Computed values

the gas-phase dissociative ionization e⁻ + WOI2 → WI2⁺ + O + 2 e⁻ by B2GP-PLYP-D3(BJ)//ωB97X-D3(BJ) (remark: not checked against measurements) -> 0 K thermochemical threshold energy 15.44 eV
ZrCl4 adsorbed on amorphous HfO2 with 6.7 F per nm², coverage 0.84 per nm², intact by r²SCAN+rVV10 (remark: one small patch, and a learned potential made the glass; the surface is metastable, as it has a lower form; a bond of the surface opens) -> adsorption-induced deformation energy of the surface 2.06 eV, energy cost of distorting the adsorbate from its free geometry to its adsorbed geometry 1.08 eV, adsorbate-slab interaction energy, excluding deformation energies -5.42 eV, E_c^nl contribution to E_ads -0.58 eV, ΔZPE_ads 0.03 eV, highest adsorbate harmonic frequency 484 cm-1
gas-phase reaction Al(Me-amd)(CH3)2 → Al(CH3)2 + Me-amd, Me-amd: N,N'-dimethylacetamidinate by RPBE//PBE0-D3(BJ) (remark: not checked against measurements) -> Δ_rH(298 K) 423.0 kJ/mol
free-standing Hf0.5Zr0.5O2 slab (parent phase: polar orthorhombic Pca21, orientation: (111), cation layers: 6), polar along c, Hf and Zr ordered in alternate layers, positive face carrying 1 extra OH⁻ and negative face 1 extra H⁺ per 45 Å² by r²SCAN+rVV10 (remark: not checked against measurements; sensitive to the arrangement of H; the k-mesh can miss a band edge) -> electron affinity from the bulk CBM at the positive polar surface 2.48 eV, EA (bulk band edge, negative polar face) 1.84 eV
non-crystalline In–Ga–Zn oxide with [In]:[Ga]:[Zn] = 3:1:2, O atom (bonded to 1 In, 1 Ga and 2 Zn at 1.90 to 2.23 Å), quenched structure 7, no defects by HSE06 on r²SCAN geometries (remark: such values missed their lab check; a learned potential made the glass) -> C_Q(¹⁷O) 1.95 MHz
Ge(100)-(2×1), with one H on each dimer atom, etch step (*Ge)GeH3 + H(g) → *Ge• + GeH4(g) (H• breaking the last Ge-Ge back bond; once the site has reacted with 2 H2), 1.28 nm² cell by HSE06-D3(BJ)//r²SCAN+rVV10 (remark: not checked against measurements; may include the relief of strain in an etched pit) -> E_rxn (non-interacting products minus non-interacting reactants) -1.18 eV, reaction energy from separated reactants to adsorbed products -1.56 eV, desorption energy E_des of the volatile product 0.37 eV
C2H4 adsorbed on the hydroxylated α-Al2O3 (0001) surface (15.3 bridging OH nm⁻²), intact molecule, surface coverage 0.73 nm^-2 by ωB97M-V//r²SCAN+rVV10 (remark: not checked against measurements) -> E_ads (negative for stable adsorption) -0.33 eV
[WO2Cl2(OH)(H2O)]- in aqueous media, distorted octahedral coordination, spin singlet by ωB97M-V/SMD//B3LYP-D4 with no outer waters -> HOMO energy -9.865 eV, LUMO energy (may be a diffuse state) 0.259 eV, implicit solvation energy -260.3 kJ/mol, μ (center-of-mass origin) 7.20 D
Ta(NMe2)5 adsorbed on amorphous InGaZnO4 with 6.9 OH per nm², coverage 0.86 per nm², reacted: TaC10H31N5 (with H from the surface, on Ga and O) by RPBE-D3//r²SCAN+rVV10 (remark: not checked against measurements; one small patch, and a learned potential made the glass; the surface is metastable, as it has a lower form; other products may be lower) -> reaction energy for chemisorption from the gas, with reaction at the surface (negative = exothermic) -1.92 eV
amorphous In-Zn oxide (In:Zn = 2:1), Zn atom (bonded to 5 O; 3.44 Å from the defect) at an O vacancy holding one H (charge -1; as H on metal; the missing O was bonded to 3 In and 1 Zn; nearest metals Zn at 1.8 Å, In at 1.8 Å, In at 2.2 Å, Zn at 2.9 Å and In at 3.2 Å) by r2SCAN (remark: not checked against measurements; a learned potential made the glass; it may ionize in a larger cell; metals trap two of the electrons, and in HSE06 such forms are almost never as stable as charge +1; without the cell's charged background, about 0.2 eV higher per unit of positive charge; with the core hole its sign may differ) -> Zn 1s BE shift (initial state only) vs. mean Zn BE of the defect-free film 0.03 eV, change in the atom's initial-state Zn 1s binding energy on introducing the defect 0.25 eV
GaN:Si with compensating cation vacancies, layered hexagonal with the layers fixed flat, cation-site fractions 18.8% Si and 6.25% vacant, zero pressure, one Ga36Si9N48 SQS by r²SCAN+rVV10 (remark: not checked against measurements) -> relative energy (wurtzite phase = 0) 422.9 meV per formula unit
the gas-phase dissociative electron attachment e⁻ + SnMeEt → SnMe + C2H5⁻ by r²SCAN-D4//ωB97X-D3(BJ) (remark: not checked against measurements) -> 0 K thermochemical threshold energy 2.37 eV
(21-30) 180° domain wall in wurtzite AlN, stepped IDB* (a kink each 2½ cells), propagating through movement of those kinks, under -3% c-plane biaxial strain by r²SCAN+rVV10 (remark: not checked against measurements; small changes of the gap are unreliable) -> calculated band gap (of a single domain, on the supercell's k-mesh) 5.31 eV, calculated band gap (with the walls, on the supercell's k-mesh) 5.33 eV, valence-band edge shift with respect to the single domain -0.03 eV, conduction band edge energy referenced to the single-domain conduction band edge -0.01 eV
amorphous fluorinated silicon oxide (SiOF) with 7 at.% fluorine (simulation cell Si36F8O68), reaction Si-O + HCl → Si-Cl + H-O of one molecule with one Si-O bond, at one 1.62 Å bond picked for a low product, with the attacked Si bonded to 1 F and 3 O, and the leaving O to 2 Si at an angle of 135° to the bond by rev-vdW-DF2 on r²SCAN+rVV10 geometries (remark: barely checked against measurements; the glass is a bond-switching model; probably about 0.2 eV too low, to judge by coupled cluster on molecules) -> TS energy (relative to the isolated molecule and bare glass) 1.16 eV, energy barrier relative to the most stable pre-reaction complex at the bond 1.52 eV
surface-bound OH on silicon-terminated TaSi2(10-12) by RPBE//rev-vdW-DF2 (remark: the same calculation in rev-vdW-DF2 missed its lab check) -> formation energy w.r.t. H2O(g) + H2(g) -0.68 eV
a-InGaO (In:Ga = 2:1), O atom (bonded to 3 In and 1 Ga at 2.11 to 2.23 Å), quenched structure 1, no defects by r2SCAN (remark: such values missed their lab check; a learned potential made the glass) -> C_Q(¹⁷O) 1.63 MHz, η (EFG) 0.49
clean (100) surface of silicon with p(2×2) ordering of buckled dimers, Si atom (bonded to H and 3 C) of intact adsorbed SiHMe3, adsorbate coverage of 0.85 per nm² by r²SCAN on r²SCAN+rVV10 geometries (remark: less sure, as electrons probably drifted into a level that the hole pulls down) -> q_Bader(Si) with the core hole (hole charge included) 1.66 e, adsorbate Bader electron gain in the core-hole state (overstates charge transfer) 0.29
coherently strained W on Al(111), 3 monolayers by r²SCAN+rVV10 -> WF 4.99 eV, shortest distance between the first layer and substrate Al atoms 2.75 Å, absolute Hirshfeld spin moment per atom of the top layer 0.00 μB, first moment of the top layer's d-projected DOS relative to E_F 0.08 eV
dissociation of gaseous RhO into Rh and O atoms by PBE0-D3(BJ)//ωB97X-D3(BJ) (remark: not checked against measurements; a ground state's spin is unsure; an atom's spin-orbit lowering may be too small) -> 0 K bond dissociation energy 3.97 eV
reaction Ti(N(CH3)2)2Cl2* + SiH3* → Ti(N(CH3)2)2Cl* + SiH3Cl* on Si-terminated C54-TiSi2(111) by rev-vdW-DF2 -> Ti-Cl separation at the saddle point for the dissociating bond 3.46 Å, TS Cl···Si distance (bond formation) 2.25 Å, magnitude of the imaginary frequency at the transition state in the rigid-slab approximation 64 cm-1, q_Bader(ads) at the TS -1.28 e, E_ZPE(TS) − E_ZPE(IS) -0.06 eV
dissociative electron attachment to gas-phase TiO producing Ti⁻ and O by CCSD(T)//ωB97X-D3(BJ) (remark: not checked against measurements; some of this molecule's thresholds have a large triples correction) -> 0 K thermochemical threshold energy 6.92 eV
gaseous GeCl3(OSiH3) by PBE0-D3(BJ) -> Ge-L bond length (L bound through Cl) 2.116 Å, Ge-L bond length (L bound through O) 1.728 Å, q_IAO of the central Ge 1.21 e, q_Bader(Ge), central atom 2.15 e
bare Ir(111) surface, ordered monolayer of the phosphonic acid C8H19O3P (R-PO(OH)2 → RPO3H* + ½ H2, R = octyl) by r²SCAN+rVV10 on rev-vdW-DF2 geometries (remark: not checked against measurements; a thicker slab probably binds a little more strongly; a small difference, which magnifies errors) -> ΔE per added molecule (3.93 → 4.49 molecules/nm², ΔE < 0 favorable) -1.5 eV, ΔE per added molecule (4.49 → 5.24 molecules/nm², ΔE < 0 favorable) -1.9 eV
interstitial O in non-crystalline In-Zn oxide of metal ratio In:Zn = 1:3, at a site where it rests at charge 0 as a peroxide ion, with O bonded to Zn at 1.99 Å, In at 2.20 Å, In at 2.52 Å, and O bonded to Zn at 1.95 Å, In at 2.14 Å by HSE06 (relaxed in HSE06) (remark: a learned potential made the glass; not checked against measurements, and a related check on crystals missed; the RPA puts such levels lower in energy; one site in one model) -> trap depth E_c − E_t (2-/0) 0.42 eV